Computed values

| Crystal | Symmetry | System | Functional | Remark | Result |
|---|---|---|---|---|---|
| elemental silver | - | W on a lattice site (W_Ag) | PBEsol | this method missed its lab check | elastic dipole P, with Pij = P δij (positive for expansion of the host) -0.6 eV |
| clean Si(001)-2×1, strained by +1.5% in its plane | - | reaction Ge2H6(g) → GeH3* + GeH3* (dissociative adsorption; the two halves go to facing atoms of two dimer rows) at whichever two nearby dimer atoms give the lowest path (bare Si and bare Si), 2.44 nm² cell | r2SCAN+rVV10 | this method missed its lab check on barriers; a barrierless path may exist; a spin crossing wasn't calculated; the path was followed in a higher electronic state | ΔE‡ (from the adsorbed state) 0.44 eV; apparent barrier referenced to separated reactants -0.07 eV; reverse barrier 2.33 eV; overall energy barrier (largest rise from any state to a later one) 0.44 eV |
| (Gd, Ta) co-doped monoclinic Hf0.5Zr0.5O2 (P21/c) with 6.25% Gd and 6.25% Ta on the cation sites | - | stress-free, one quasi-random Hf14Zr14Gd2Ta2O64 cell | r²SCAN | not checked against measurements | E − E_Pca2_1 -46.4 meV per formula unit |
| methylated amorphous SiO2 with 2.8 Si-CH3/nm² and 1.4 OH/nm² (model of SiOCH) | - | reaction OctSH → C8H17S* + H* (by S-H scission, opening one of the surface's Si-O bonds; OctSH = 1-octanethiol), 2.90 nm² cell | r2SCAN+rVV10 | one patch of a glass that a learned potential made; the slab may have a lower form | H–O separation at the saddle point for the bond that forms 1.23 Å; S–Si separation at the saddle point for the bond that forms 2.35 Å; S–H separation at the saddle point for the bond that breaks 1.61 Å; O–Si separation at the saddle point for the bond that breaks 1.84 Å; lower limit of the transition-state imaginary frequency 934 cm^-1 |
| O vacancy filled by one H in amorphous In-Ga-Zn oxide, In:Ga:Zn atomic ratio 3:1:2 | - | charge -1, with H bonded to Zn at 1.75 Å, Zn at 1.94 Å, Zn at 2.05 Å, and 2.58 Å from the nearest O | r²SCAN | a learned potential made the glass; this method's wavenumbers just missed their lab check | harmonic ν_max of H 1137 cm^-1; Bader charge of H -0.48 e |
| theta-aluminium oxide | - | O-site F (F_O), in its lowest form at each charge | DD-r2SCAN | not checked against measurements | ΔV_rel (q = -1, EF = EV) 6.3 Å^3; relaxation volume of the defect with charge -1, electron chemical potential at the CBM -0.9 Å^3; linear strain dependence of the formation energy under in-plane biaxial tension on (001), defect charge -1, Fermi level pinned at the valence band edge -239 meV/%; first derivative of the defect formation energy with respect to tensile strain, [100] uniaxial stress, q = -1, Fermi level pinned at the top of the valence band -29 meV/% |
| C14 Laves phase Na2Ba | P6_3/mmc, #194 | r2SCAN structure | HSE06 | a lower, magnetic state may exist | average Fermi velocity 4.35 ×10⁵ m/s |
| Si in place of one Ru atom in the top plane of the Ru(10-10) surface | - | - | r2SCAN+rVV10 on rescaled rev-vdW-DF2 geometries | the same calculation in rev-vdW-DF2 missed its lab check on pure metals | substitution energy of Si for Ru relative to bulk Si and bulk Ru -2.12 eV; energy of the impurity at this site relative to the same kind of site 4.6 Å deep (negative means more stable here) -1.76 eV |
| gaseous AlBrI2 | - | 10 Pa in 100 Pa of N2 | unimolecular rate theory on CCSD(T)//PBE0-D3(BJ) | the same calculation in ωB97M-V missed its lab check on main-group rates | log10 of an upper bound on the total one-step unimolecular decomposition rate in s⁻¹ at 100 °C -31.6; log10 of an upper bound on the total one-step unimolecular decomposition rate in s⁻¹ at 200 °C -22.3; log10 of an upper bound on the total one-step unimolecular decomposition rate in s⁻¹ at 300 °C -16.3; log10 of an upper bound on the total one-step unimolecular decomposition rate in s⁻¹ at 400 °C -12.2 |
| Zn-for-In substitution with H introduced near the bixbyite In2O3(001)/amorphous Al2O3 heterointerface | - | 3.9 Å into the bixbyite In2O3 from interface 1 | r²SCAN | one site in one model; this method missed its lab check | length of the O-H bond, charge 0 0.972 Å; harmonic O-H stretch frequency at charge 0 3640 cm^-1; O-H stretch wavenumber with anharmonic correction, charge 0 3456 cm^-1; O-D stretch frequency in the harmonic approximation, charge state 0 2650 cm^-1; O-D local vibrational mode (LVM) frequency with anharmonic correction, charge state 0 2552 cm^-1 |
| a-GaZnO (Ga:Zn = 1:2) | - | O atom (bonded to 2 Ga and 2 Zn; 3.47 Å from the defect) at an O vacancy (charge 0; the missing O was bonded to 1 Ga and 3 Zn; nearest metals Zn at 1.5 Å, Ga at 1.7 Å, Zn at 2.0 Å, Zn at 3.1 Å and Zn at 3.2 Å) | LAK on r2SCAN geometries | such values missed their lab check; a learned potential made the glass | ¹⁷O C_Q 4.17 MHz |
| oxidative attack of the aqueous HO2⁻ ion on the Ge–Si bond of Ge(OSiH3)2(SiH3)-SiH3 (a model cluster for SiGe covered by its native oxide) | - | 3 further explicit waters, etchant at 1 mol/L, multistep oxidation | ωB97M-V/SMD//B3LYP-D4 | this method missed its lab check; no saddle was found, so a constrained structure stands in for it | electronic energy change from the isolated reactants to transition state 2 (Ge-Si bond dissociation) -73.6 kJ mol⁻¹ |
| Sc-substituted wurtzite AlN (50% cation-site substitution) | - | (0001) film at -1% biaxial strain, one quasi-random Al24Sc24N48 cell | r²SCAN | not checked against measurements | clamped static relative permittivity perpendicular to the c axis 10.11; ε33^S (static) 15.24 |
| polar orthorhombic (Pca21) HfO2 with In on 6.25% of the cation sites and compensating vacancies on 1.56% of the O sites | - | stress-free, one quasi-random Hf30In2O63 cell, single domain, axis 1 the long one and 3 along the polarization as counted from fluorite | r2SCAN+rVV10 | not checked against measurements | d33 piezoelectric coefficient -1.7 pm/V; d31 piezoelectric coefficient -2.4 pm/V; d32 piezoelectric coefficient -1.5 pm/V; d15 piezoelectric coefficient -1.6 pm/V; d24 piezoelectric coefficient 6.6 pm/V; effective piezoelectric coefficient d33,f of a clamped film along c -2.92 pm/V |
| free-standing ZrO2 slab (parent phase: monoclinic P21/c, orientation: (-101), cation layers: 8) | - | at +1.5% biaxial strain, bare | r2SCAN+rVV10 | not checked against measurements; the k-mesh can miss a band edge | mean electron affinity χ of the two faces, referenced to the bulk conduction band minimum 2.39 eV |
| O-vacancy defect near the interface of an amorphous HfO2 film on amorphous Al2O3 | - | 1.9 Å into the amorphous HfO2 from interface 1, total charge +1, reaction: H in the O vacancy → the vacancy + H on a nearby anion | HISS | one path at one site in one model; not checked against measurements | activation barrier in the forward direction 3.40 eV; reverse barrier 0.56 eV; reaction energy 2.84 eV |
| gallium(III) arsenide | - | As vacancy defect (v_As), net spin 0 μB at charge +3 and 1 μB at charge +2 | r2SCAN + one-dimensional multiphonon theory with HSE06 coupling | one charge is never the lowest (negative U); one charge would lose its carrier to a band; depends on where the coupling is taken; such values missed their lab check badly, and real capture can be far faster | direct nonradiative multiphonon hole capture cross section at T = 300 K, initial charge state +2 1.2e-20 cm² |
| gaseous HfCl4⁻ | - | doublet, anion of: hafnium tetrachloride | ωB97X-D3(BJ) | - | Hf–Cl distance (center to ligand) 2.415 Å; minimum bond angle θ(Cl–Hf–Cl) 96 deg; widest Cl–Hf–Cl angle 142 deg |
| neutral O atom interacting with a neutral Tc atom in vacuum | - | lowest electronic state found, relative to the separate atoms | scalar-relativistic PBE0 | not checked against measurements | pair interaction energy at an interatomic distance of 1 Å 32.05 eV; pair interaction energy at an interatomic distance of 1.1 Å 15.57 eV; pair interaction energy at an interatomic distance of 1.2 Å 5.930 eV; pair interaction energy at an interatomic distance of 1.3 Å 0.386 eV; pair interaction energy at an interatomic distance of 1.4 Å -2.567 eV; pair interaction energy at an interatomic distance of 1.5 Å -4.009 eV |
| InGaZnO4 (amorphous, quench rate = 270 K/ps) | - | Zn atom (neighbours O at 1.91, 1.95 and 2.00 Å; H at 1.69 Å; nearest metal Zn at 3.02 Å; 1.69 Å from the defect) at an O vacancy holding one H (charge -1; as H on metal; the missing O was bonded to 2 In and 2 Zn; nearest metals Zn at 1.7 Å, Zn at 1.9 Å, In at 2.7 Å, In at 2.7 Å and Ga at 3.2 Å) | LAK on r2SCAN geometries | such values missed their lab check; a learned potential made the glass; metals trap two of the electrons, and in HSE06 such forms are almost never as stable as charge +1; includes a lasting rearrangement of the glass | ⁶⁷Zn quadrupole coupling C_Q (eQV_zz/h) -16.8 MHz; asymmetry ηQ of the quadrupole coupling tensor 0.30 |
| oxygen vacancy in Ru(0001)/a-HfO2/Ru(0001) stack | - | 2.2 Å from the electrode's outer plane at interface 1, at a site bonded to 3 Hf + 1 Ru, 10.5×10¹³ per cm² | LAK | one site in one model | Bader electrons gained by the electrode from the defect 1.00 |
| coherent epitaxial Rh film on Fe(100) | - | - | PBEsol | the same calculation in r2SCAN+rVV10 missed its lab check on wetting | per-atom energy of deposited monolayer 1 relative to the unstrained bulk metal (negative if the film wets the substrate) -0.29 eV; differential formation energy per atom of monolayer 2 (reference: unstrained bulk metal) 0.35 eV; differential formation energy per atom of monolayer 3 (reference: unstrained bulk metal) -0.03 eV; change in surface energy on adding the first monolayer, relative to the bulk metal -0.59 J/m^2; first-layer binding energy per atom with respect to isolated gas-phase atoms (positive if bound) 6.96 eV; energy cost per atom of placing the first monolayer in the second layer, with the substrate's top layer above it 0.32 eV |
| TaI5* on Si-terminated TaSi2(10-12) | - | - | detailed balance with unit sticking on RPBE//rev-vdW-DF2 | the same calculation in rev-vdW-DF2 missed its lab check on binding energies; some starts fell apart, so it may be short-lived | log10 of the desorption rate constant in s⁻¹ at 200 °C 10.4; log10 of the desorption rate constant in s⁻¹ at 300 °C 11.7; log10 of the desorption rate constant in s⁻¹ at 400 °C 12.6 |
| CH3CH* + O* → CH2CH* + OH* step on the (321) surface of Mo | - | - | optB88-vdW//rev-vdW-DF2 | not checked against measurements | surface reaction energy ΔE, each adsorbate in its own cell 0.02 eV |